Calculated properties

When SiBr3 adsorbed on Si-terminated C54-TiSi2(111) is calculated with rev-vdW-DF2 (remark: this method missed its lab check), the formation energy w.r.t. HBr(g) + SiH4(g) + H2(g) is -3.37 eV.